Sr2PI [No. 166] (at the lattice parameters of Sr2AsI) was studied in HSE06, where its average nearest-neighbor distance ⟨d_NN⟩ equals 3.197 Å and its mean distance between the phosphorus site and the 6 closest atoms equals 3.060 Å. Pd7AuAl8 [Cm] was studied in r2SCAN, where its V/N equals 15.5 A^3/atom.